Simulation summary

When Ca6MgCd3Ga2 intermetallic (I4mm) is calculated with SevenNet-l3i5 (machine-learned potential), the atomic volume is 27.7 Å³ per atom.
We ran GGA-PBEsol on Ta4Pt (C2/m) and found that its formation energy from the elements is -0.21 eV atom⁻¹.
When In2PSb (R3m) is calculated with WC, the average DOS within approximately ±0.2 eV of the Fermi level is 0.056 states/eV per atom.
We ran r²SCAN on Y2VSbO8 (I-4m2) (remark: without LO-TO splitting) and found that its highest phonon wavenumber at q = 0 (without LO–TO splitting) is 892 cm⁻¹.
We ran r²SCAN on Ba2IrCu (Amm2) and found that its atomic volume is 29.7 Å³ per atom.
When ZnCd3Te4 (I-42m) is calculated with r²SCAN (remark: without LO-TO splitting), the highest phonon wavenumber at q = 0 (without LO–TO splitting) is 168 cm⁻¹.
When SrRhGa intermetallic (P4/nmm) is calculated with GGA-PBEsol, the bulk modulus K is 41 GPa.
When InGa2P2As (I-4m2) (at p = 1.5 GPa) is calculated with r²SCAN, the atomic volume is 22.4 Å³ per atom.